When ScZrTi2Bi2 (I4mm) is calculated with r²SCAN, the Sc 3d orbital occupancy per atom is 2.0, the Sc 3d-band center vs. EF (occupied states) is -1.69 eV, the Zr 4d orbital occupancy per atom is 3.3, the Zr 4d-band center vs. EF (occupied states) is -1.85 eV, the Ti 3d orbital occupancy per atom is 3.0 and the Ti 3d-band center vs. EF (occupied states) is -1.42 eV.
We ran r2SCAN+rVV10 on Ag2HgSnTe2S2 (C2) and found that its Ag 4d orbital occupancy per atom is 9.8, its occupied Ag 4d band center relative to the valence band maximum is -3.64 eV, its Hg 5d orbital occupancy per atom is 10, its occupied Hg 5d band center relative to the valence band maximum is -6.97 eV, its Sn 5s orbital occupancy per atom is 1.3 and its occupied Sn 5s band center relative to the valence band maximum is -8.46 eV.
When YMgAgAu (F-43m) is calculated with r²SCAN, the Y 4d orbital occupancy per atom is 2.5, the Y 4d-band center vs. EF (occupied states) is -2.31 eV, the Ag 4d orbital occupancy per atom is 9.8, the Ag 4d-band center vs. EF (occupied states) is -5.24 eV, the Au 5d orbital occupancy per atom is 9.7 and the Au 5d-band center vs. EF (occupied states) is -4.88 eV.
When C12H9Cl3N2Sn (P-1) is calculated with r2SCAN+rVV10, the Sn 5p orbital occupancy per atom is 1.3, the occupied Sn 5p band center relative to the valence band maximum is -3.75 eV, the C 2p orbital occupancy per atom is 2.8, the occupied C 2p band center relative to the valence band maximum is -4.49 eV, the Cl 3p orbital occupancy per atom is 5.4 and the occupied Cl 3p band center relative to the valence band maximum is -2.40 eV.